{"formula": "Sr3B2N4", "sg": "Pm-3m", "xc": "HSE06 with spin-orbit coupling", "narrowing of HSE06's band gap by spin-orbit coupling [eV]": 0.01}
{"formula": "AuBi", "sg": "P63/mmc", "xc": "HSE06 with spin-orbit coupling", "narrowing of HSE06's band gap by spin-orbit coupling [eV]": 0.00}
{"formula": "BiMoO4", "sg": "Cmcm", "xc": "HSE06 with spin-orbit coupling", "narrowing of HSE06's band gap by spin-orbit coupling [eV]": 0.00}
{"formula": "ZrSbH", "sg": "P4/nmm", "xc": "HSE06 with spin-orbit coupling", "narrowing of HSE06's band gap by spin-orbit coupling [eV]": 0.00}
{"formula": "Sc3SiSe2", "sg": "C2/c", "xc": "HSE06 with spin-orbit coupling", "narrowing of HSE06's band gap by spin-orbit coupling [eV]": 0.00}
{"formula": "ThCr2Si2-type SrPd2Sb2", "sg": "I4/mmm", "xc": "HSE06 with spin-orbit coupling", "narrowing of HSE06's band gap by spin-orbit coupling [eV]": 0.00}
{"formula": "CdSn2As2", "sg": "R-3m", "xc": "HSE06 with spin-orbit coupling", "narrowing of HSE06's band gap by spin-orbit coupling [eV]": 0.00}
{"formula": "TlNi3S3", "sg": "P63/m", "xc": "HSE06 with spin-orbit coupling", "narrowing of HSE06's band gap by spin-orbit coupling [eV]": 0.00}